* Sn3C5 in P-43m: PET-MAD-S 1.6 (machine-learned potential) V/N 12.9 Å3/atom